Relaxed structures from a DFT study of H2 adsorbed on Si-terminated MnP-type RhSi(011) (axes b < a < c) precovered with 18.9 F per nm²

They can include metastable forms and reference structures, such as a clean host or a free molecule. Learned potentials proposed many of the starting structures, and made any amorphous part.

A slab (F30Rh48Si48), relaxed in rev-vdW-DF2 with the first 48 atoms held:
126
Lattice="13.2151 0 0 -5.5688 11.9845 0 0 0 25" pbc="T T F"
Si 12.645 1.027 6
Si 5.431 1.414 6
Si 7.949 4.023 6
Si 0.735 4.41 6
Si 3.253 7.019 6
Si 9.255 7.406 6
Si -1.443 10.016 6
Si 4.559 10.403 6
Rh 10.353 0.718 6.726
Rh 1.421 2.201 6.726
Rh 5.657 3.714 6.726
Rh 9.94 5.197 6.726
Rh 0.961 6.71 6.726
Rh 5.244 8.194 6.726
Rh -3.735 9.707 6.726
Rh 0.548 11.19 6.726
Rh 3.475 0.243 6.992
Rh 7.711 1.756 6.992
Rh -1.221 3.239 6.992
Rh 3.015 4.752 6.992
Rh 7.298 6.235 6.992
Rh -1.681 7.748 6.992
Rh 2.602 9.231 6.992
Rh 6.838 10.744 6.992
Si 3.701 2.543 7.718
Si 9.702 2.93 7.718
Si -0.995 5.539 7.718
Si 5.006 5.926 7.718
Si 7.524 8.535 7.718
Si 0.31 8.922 7.718
Si 2.828 11.531 7.718
Si -4.386 11.918 7.718
Si 0.161 2.173 8.795
Si 6.162 2.559 8.795
Si 8.68 5.169 8.795
Si 1.466 5.556 8.795
Si 3.984 8.165 8.795
Si -3.23 8.552 8.795
Si -0.712 11.161 8.795
Si 5.289 11.548 8.795
Rh 6.848 0.35 9.521
Rh 11.084 1.863 9.521
Rh 2.152 3.346 9.521
Rh 6.388 4.859 9.521
Rh -2.544 6.343 9.521
Rh 1.692 7.856 9.521
Rh 5.975 9.339 9.521
Rh -3.004 10.852 9.521
Rh 4.236 1.413 9.773
Rh 8.443 2.917 9.815
Rh -0.469 4.398 9.777
Rh 3.735 5.904 9.799
Rh 8.049 7.404 9.765
Rh -0.97 8.924 9.835
Rh 3.373 10.398 9.774
Rh 7.554 11.902 9.795
Si 1.952 1.08 10.424
Si 5.762 7.08 10.432
Si 1.097 10.08 10.413
Si 10.469 4.078 10.469
Si -0.259 6.721 10.508
Si 9.125 0.723 10.583
Si 4.42 3.724 10.601
Si 8.266 9.74 10.555
Si 5.503 0.343 11.579
Si 11.607 0.652 11.623
Si 0.825 3.358 11.604
Si 6.933 3.637 11.622
Si 9.255 6.286 11.567
Si 2.209 6.647 11.624
Si 4.66 9.33 11.616
Si -2.461 9.549 11.91
Rh 11.739 2.961 12.094
Rh 6.971 5.917 12.095
Rh -1.921 7.232 12.105
Rh 2.346 8.947 12.096
Rh -2.373 11.938 12.065
Rh 7.485 1.336 12.209
Rh 2.797 4.369 12.25
Rh 0.607 1.095 12.282
Rh 4.432 7.064 12.293
Rh -0.149 10.13 12.283
Rh 9.172 4.106 12.356
Rh 8.744 8.495 12.384
Rh 6.756 10.379 12.351
Rh 0.306 5.652 12.487
Rh 5.046 2.722 12.602
Rh 4.165 11.693 12.578
F 3.165 1.823 13.575
F -2.128 9.662 13.6
F 2.299 10.737 13.703
F 6.972 7.771 13.809
F -1.459 4.892 13.866
F 0.611 8.426 14.146
F -3.709 11.615 14.104
F 11.395 2.186 14.203
F 6.765 5.167 14.241
Si 6.802 0.104 14.266
Si 2.159 3.183 14.312
F -2.271 7.022 14.267
F 4.677 7.828 14.349
Si 8.134 10.733 14.291
Si 10.05 1.244 14.359
F 0.924 2.079 14.37
Si 5.467 4.172 14.438
Si 0.843 6.839 14.441
Si 5.854 9.002 14.37
F 8.938 2.416 14.51
F 9.408 5.002 14.481
F 0.071 10.935 14.461
F 5.701 1.311 14.603
F 4.733 10.2 14.597
F 4.319 5.27 14.668
F 1.195 4.403 14.905
F 8.802 9.409 14.92
F 2.299 6.859 15.065
Si -2.43 5.575 15.183
F 7.411 11.561 15.44
F 7.643 0.225 15.616
F 3.066 3.041 15.622
F -0.167 6.546 15.656
F 10.278 0.626 15.789
F 5.806 3.546 15.846
F 6.407 8.973 15.861
F -1.861 4.397 16.103
F 10.191 6.456 16.38
